When Hf2ZrSnS8 (P1) (at 1.5 GPa) is calculated with r²SCAN+D3(BJ), the calculated E_gap is 0.80 eV.